Computed values

Task: estimate the r2SCAN+rVV10 result for Sn3O4 (P21/c).
Answer: cell volume per atom 16.1 Å^3/atom

Q: What does WC give for Lu2S3 (lutetium sulfide) (R-3)?
A: The cell volume per atom is 23.9 Å^3/atom.

Q: What does r²SCAN give for Mg2Zn2S3Te (P3m1) (at 6 GPa)?
A: The cell volume per atom is 21.5 Å^3/atom.

Task: estimate the r²SCAN result for ZrTiN2 (Pmma).
Answer: cell volume per atom 10.9 Å^3/atom